r2SCAN+SOC predicts that a neutral Ba vacancy in Ba2Au3InGa4 (P-4m2) (30-atom cell) has a DOS within ~0.4 eV of E_F of 0.482 states/eV per atom.
PBEsol gives neutral Pd_Cu in PdCuSn4 (Fmmm) (24-atom host supercell) a DOS within ~0.4 eV of E_F of 0.418 states/eV per atom.
r2SCAN predicts that Mo_Ru (site 5 of 5) in Ru5Ir2Ni3 (P3m1) (20% Mo-doped) has a DOS within ~0.4 eV of E_F of 0.949 states/eV per atom, a spin polarization near E_F of -26.67 %, a total magnetization of the cell of 2.51 μB and a largest local spin magnetic moment μ_spin of 0.828 μB.
HSE06 predicts that Zn_Mg (14-fold site) in Ca2Mg3Y (P4/mmm) (1/12 substitution) has a DOS within ~0.4 eV of E_F of 0.715 states/eV per atom.
HSE06 predicts that neutral V_Ta in Ti2TaNbC3 (R3m) (28-atom host supercell) has a DOS within ~0.4 eV of E_F of 0.419 states/eV per atom.
r2SCAN+rVV10 predicts that Sn_Ge (4-fold site) in GeS (Amm2) (1/12 substitution) has a DOS within ~0.4 eV of E_F of 0.068 states/eV per atom.
r2SCAN+rVV10 predicts that ZrTa2AlC2 (P63/mmc) (remark: doubtful: the average over energy may be far from the value at the Fermi level itself, and can even change the other way) has a DOS within ~0.4 eV of E_F of 0.268 states/eV per atom.
PBEsol gives Si_Al in TiTa2AlC2 (P63/mmc) (1/8 substitution) a DOS within ~0.4 eV of E_F of 0.281 states/eV per atom.